Calculated properties

- TaNb₂Ni₂Al₇ (space group Cm), uniaxial strain ε = +3% along [010]: PET-OMat-S (machine-learned potential) volume per atom 15.5 Å^3/atom
- AgCu₂Sn₄ (space group C2/m): r²SCAN volume per atom 21.1 Å^3/atom
- ordered K₀.₄Li₀.₆Br (space group C2/m): GGA-PBEsol volume per atom 26.5 Å^3/atom
- Ti₂Fe₂Rh₂InAl (space group P4̄m2): r²SCAN (remark: without LO-TO splitting) highest phonon wavenumber at q = 0 (without LO–TO splitting) 370 cm-1
- V₂MoSe₆ (space group P6̄m2): rev-vdW-DF2 magnetic moment 0.19 μB/atom
- Nb₂Co₃Al₃ (space group P4mm): HSE average DOS within approximately ±0.2 eV of the Fermi level 0.302 states/eV per atom
- YHf₄Mn₅ (space group P4/mmm): PBEsol+DMFT highest long-lived on-site d-electron moment in the paramagnetic (PM) phase 1.700 μB, largest instantaneous d-shell moment m_inst 2.480 μB, mass enhancement factor 2.326
- CuHg₂InS₄ (space group Cm): revTPSS (remark: doubtful: it includes the strain energy of another functional's geometry) formation energy from the elements -0.22 eV/atom
- rhombohedral Sb2Te3 (space group R-3m), +2.4% shear strain between [11-20] and [1-100]: r2SCAN+D3(BJ) E(ε) − E(0) 1.701 meV per atom, τ_shear 0.693 GPa
- TaRu₃ (space group I4/mmm), cell parameters taken from TaAl₃: r²SCAN calculated electronic band gap 0.00 eV
- InAl₅AsSb₅ (space group P3m1): MACE-MPA-0 (machine-learned potential) volume per atom 29.7 Å^3/atom
- Mg₃TaAu₄ (space group P4/mmm), cell parameters taken from Mg₃HfAu₄: r²SCAN mean nearest-neighbour (NN) spacing 2.854 Å, avg. NN distance at the Ta site (14 neighbors) 3.071 Å
- In₂Ga₂BAs₅ (space group Cm): GGA-PBEsol (remark: doubtful: the gap is so narrow that the bands may be crossed or inverted) calculated lowest direct bandgap 0.099 eV
- Cu₂HgSiSeS₂Te (space group Cm), [001] axis strained by +3%, remaining dimensions unchanged: GGA-PBEsol E(ε) − E(0) 6.328 meV per atom, tension-positive uniaxial stress 3.054 GPa
- NaYSSe (space group R3m), [0001], [11̄00] shear strain component = +4.5%: DD-r2SCANH calculated electronic band gap 3.39 eV
- GdPdAl (space group Pnma): HSE average DOS within approximately ±0.4 eV of the Fermi level 0.389 states/eV per atom, spin polarisation in the vicinity of the Fermi level 24.95 %, max. atomic spin moment ms 7.129 μB